Simulation summary

Ni12GeSi6 (R-3m, rhombohedral); DFT (PBE); E_form: -0.32 eV/atom
CaNiGa2 (Cmcm, orthorhombic); DFT (r2SCAN); shear modulus μ: 39 GPa; modulus of elasticity: 98 GPa
Ho(OH)2Cl (P2_1/m, monoclinic); hybrid DFT (HSE06) (remark: 4f levels left out); calculated bandgap: 6.21 eV
Pb2Cu2OF6 (P1, triclinic); DFT (r2SCAN); maximum local moment m_max: 0.79 μB; saturation magnetization: 0.07 T; E(lowest non-FM order) − E(FM): -20.1 meV per magnetic atom
KPd2P2 (I4/mmm, tetragonal); DFT (r2SCAN); magnetic moment per atom: 0.00 Bohr magnetons per atom
NaPbF3 (Cmcm, orthorhombic); DFT (r2SCAN); volume: 14.9 A^3/atom
ScTaPt2Sn2 (I-42d); r²SCAN+rVV10; E_form: -0.93 eV/atom
Pb2PdF6 (Cmce, orthorhombic); DFT (r2SCAN); ρ: 7.21 g/cm³; energy relative to competing phases: -2 meV/atom; atomization energy per atom: 3.85 eV/atom
CeNi2Bi2 (C2/m); DFT (PBE); maximum local moment m_max: 0.46 μB; saturation magnetization: 0.00 T; absolute spin polarisation at the Fermi level: 0.0 %; E(lowest non-FM order) − E(FM): -498 meV per magnetic atom
Cs5AuSe3 (Cccm, orthorhombic); r²SCAN+rVV10; magnetic moment per atom: 0.00 Bohr magnetons per atom
α-GaGeTe; DFT (r2SCAN); ρ: 5.21 g/cm³; energy relative to competing phases: -2 meV/atom; atomization energy per atom: 3.29 eV/atom [measured: density 5.3 g/cm³ (rhombohedral, directly measured, below X-ray density)]
CsNaLa3F11 (P1, triclinic); DFT (PBE); ρ: 4.46 g/cm³; atomization energy per atom: 5.44 eV/atom
ScVMo2C4 (P-3m1, trigonal); DFT (r2SCAN); magnetic moment per atom: 0.04 Bohr magnetons per atom
Bi2Ge5As2Te11 (R3m, rhombohedral); r²SCAN+rVV10; magnetic moment per atom: 0.00 Bohr magnetons per atom
Li2WO4·H2O (Pna2_1, orthorhombic); r²SCAN+rVV10; ρ: 3.74 g/cm³; energy relative to competing phases: 44 meV/atom; atomization energy per atom: 5.03 eV/atom
TlBaPO4 (Pnma); HSEsol; calculated E_g (direct): 5.48 eV; calculated E_g^SOC: 4.95 eV; ρ: 6.59 g/cm³; energy relative to competing phases: 12 meV/atom
CsMnTaS4 (I-4, tetragonal); DFT (r2SCAN); calculated bandgap: 1.49 eV
BiGaO3 (Pcca, orthorhombic); DFT (r2SCAN); E_form: -1.69 eV/atom
Li6Dy4S9 (R3m, rhombohedral); DFT (r2SCAN) (remark: 4f levels left out); calculated E_g (direct): 3.23 eV
CrP2O7 (P2_1, monoclinic); r²SCAN+rVV10; ρ: 3.10 g/cm³; atomization energy per atom: 5.37 eV/atom
CsCuSe3 (P-1, triclinic); DFT (r2SCAN); volume: 30.2 A^3/atom
Sr2Ca3Pb3 (P6_3/mcm, hexagonal); r²SCAN+rVV10; ρ: 5.36 g/cm³; atomization energy per atom: 3.12 eV/atom; electronic DOS g(E_F): 0.96 per eV per atom
NiCo2O4 (P2_1/m, monoclinic); r²SCAN+U; calculated E_g (direct): 0.41 eV
BaTi3Pb5 (P6/mmm, hexagonal), no spin; DFT (r2SCAN); K_0: 61 GPa